DFT results

crystal  symmetry  case  method  result
AuPdPtTa  I-4m2, #119  -  PBEsol+DMFT  largest local d moment surviving at long times in the paramagnet 0.017 Bohr magnetons; maximum short-time (τ = 0) d-shell moment 0.772 Bohr magnetons; ratio of the quasiparticle effective mass to the band mass 1.004
CaNb2O6  C2/m, #12  -  PBEsol+DMFT  largest local d moment surviving at long times in the paramagnet 0.030 Bohr magnetons; maximum short-time (τ = 0) d-shell moment 1.368 Bohr magnetons
LaCo2Ge2  I4/mmm  -  PBEsol+DMFT  largest local d moment surviving at long times in the paramagnet 0.284 Bohr magnetons; maximum short-time (τ = 0) d-shell moment 1.440 Bohr magnetons; ratio of the quasiparticle effective mass to the band mass 1.415
Ca2NiP  Amm2, #38  -  PBEsol+DMFT  largest local d moment surviving at long times in the paramagnet 0.051 Bohr magnetons; maximum short-time (τ = 0) d-shell moment 0.882 Bohr magnetons; ratio of the quasiparticle effective mass to the band mass 1.062
AgInTiZn  Cmm2, #35  -  PBEsol+DMFT  largest local d moment surviving at long times in the paramagnet 0.429 Bohr magnetons; maximum short-time (τ = 0) d-shell moment 1.736 Bohr magnetons; ratio of the quasiparticle effective mass to the band mass 1.358
InNbSn  Cmcm, #63  -  PBEsol+DMFT  largest local d moment surviving at long times in the paramagnet 0.132 Bohr magnetons; maximum short-time (τ = 0) d-shell moment 1.772 Bohr magnetons; ratio of the quasiparticle effective mass to the band mass 1.133
ordered Sc2Hf0.5Ti0.5In3  I4/mmm, #139  (001) biaxial strain, ε = +0.75%  PBEsol+DMFT  largest local d moment surviving at long times in the paramagnet 0.504 Bohr magnetons; maximum short-time (τ = 0) d-shell moment 1.685 Bohr magnetons; ratio of the quasiparticle effective mass to the band mass 1.090
Mo2TaW2  I4/mmm, #139  -  PBEsol+DMFT  largest local d moment surviving at long times in the paramagnet 0.027 Bohr magnetons; maximum short-time (τ = 0) d-shell moment 1.734 Bohr magnetons; ratio of the quasiparticle effective mass to the band mass 1.034